DFT results

Formula & Symmetry & System & Functional & Remark & Result \\
\hline
Heusler TiCu2Al & - & Hf_Ti defect, 1 out of 8 & N12 & - & density of states within about 0.4 eV of the Fermi energy 0.482 states/eV per atom \\
TiCoCu2 & Fmmm & - & BEEF-vdW & - & density of states within about 0.4 eV of the Fermi energy 0.478 states/eV per atom \\
tetragonal Mg1 Rh5 Y4 & No. 123 & neutral V_Rh defect (site 1 of 3), periodic cell with 40 atoms & HSE06 & - & density of states within about 0.4 eV of the Fermi energy 0.339 states/eV per atom \\
trigonal C4 Si1 Ti1 W2 & No. 156 & B_C defect (next to 4 W), 1 out of 16 & r2SCAN+rVV10 & doubtful: the average over energy may be far from the value at the Fermi level itself, and can even change the other way & density of states within about 0.4 eV of the Fermi energy 0.380 states/eV per atom \\
orthorhombic Au2 Nb1 & No. 63 & Cu_Au defect, 1 out of 24 & HSE06 & - & density of states within about 0.4 eV of the Fermi energy 0.371 states/eV per atom \\
tetragonal Ga1 Ge1 Mn1 & No. 129 & Re_Mn defect, 1 out of 8 & r2SCAN & - & density of states within about 0.4 eV of the Fermi energy 0.393 states/eV per atom; degree of spin polarisation around E_F 12.76 %; total magnetic moment per cell 19.09 μ_B; maximum atom-resolved spin moment 3.148 μ_B \\
BaPd2Cu3 & P6/mmm & - & PBEsol & - & density of states within about 0.4 eV of the Fermi energy 0.315 states/eV per atom \\
tetragonal Nb1 Pd1 Ti2 & No. 123 & - & r2SCAN & - & density of states within about 0.4 eV of the Fermi energy 0.943 states/eV per atom \\
Ta2Ge & Pnma & - & r2SCAN+SOC & - & density of states within about 0.4 eV of the Fermi energy 0.318 states/eV per atom \\
orthorhombic Al1 As2 B6 In1 Sb6 & No. 42 & - & PBEsol & - & density of states within about 0.4 eV of the Fermi energy 0.154 states/eV per atom; ΔH_mix relative to B3AlSb3As (Pmm2) and B3InSb3As (Pmm2) 3.140 meV per atom \\
tetragonal Al4 Ga3 Sr1 & No. 123 & Sn_Al defect, 1 out of 16 & r2SCAN-L & - & density of states within about 0.4 eV of the Fermi energy 0.275 states/eV per atom \\
Ca2Pt7ZnP3 & I-4m2 & neutral Pt vacancy (site 1 of 4), 26-atom cell & r2SCAN & - & density of states within about 0.4 eV of the Fermi energy 0.329 states/eV per atom \\
Pd3Sn & I4/mmm & neutral Sn-on-Pd antisite (site 2 of 2), 32-atom cell & r2SCAN+SOC & - & density of states within about 0.4 eV of the Fermi energy 0.404 states/eV per atom \\
orthorhombic Ga1 Pt1 V1 & No. 63 & - & r2SCAN & - & density of states within about 0.4 eV of the Fermi energy 0.593 states/eV per atom; maximum atom-resolved spin moment 1.967 μ_B \\
Zr5Te6 & P-3m1 & Ti substituting for Zr (site 4 of 4), 1 in 15 & rev-vdW-DF2 & - & density of states within about 0.4 eV of the Fermi energy 0.640 states/eV per atom \\
orthorhombic C1 Ga1 Nb3 & No. 63 & - & r2SCAN & - & density of states within about 0.4 eV of the Fermi energy 0.415 states/eV per atom \\
monoclinic La1 Mg3 Rh8 & No. 8 & - & HISS & - & density of states within about 0.4 eV of the Fermi energy 0.515 states/eV per atom \\
tetragonal Ni4 Sb2 Y1 & No. 136 & neutral V_Sb defect, periodic cell with 28 atoms & TM & - & density of states within about 0.4 eV of the Fermi energy 0.834 states/eV per atom \\
tetragonal Co4 Mg1 Sn6 & No. 121 & - & PBEsol & - & density of states within about 0.4 eV of the Fermi energy 0.448 states/eV per atom \\
monoclinic ordered Sn0.25Si0.75 & No. 6 & Sb_Sn defect (site 3 of 3), 1 out of 6 & WC & - & density of states within about 0.4 eV of the Fermi energy 0.201 states/eV per atom \\
tetragonal Co1 Rh4 V4 & No. 139 & - & SG4 & - & density of states within about 0.4 eV of the Fermi energy 1.077 states/eV per atom \\
tetragonal Ge4 Ir1 La2 Ni3 & No. 115 & - & PBEsol & - & density of states within about 0.4 eV of the Fermi energy 0.574 states/eV per atom; degree of spin polarisation around E_F 0.28 %; maximum atom-resolved spin moment 0.102 μ_B \\
tetragonal Cu1 S4 Se4 Zr4 & No. 119 & P_S defect, 1 out of 8 & r2SCAN & - & density of states within about 0.4 eV of the Fermi energy 0.230 states/eV per atom \\
monoclinic C2 N2 Ti5 V3 & No. 8 & - & r2SCAN & - & density of states within about 0.4 eV of the Fermi energy 0.545 states/eV per atom \\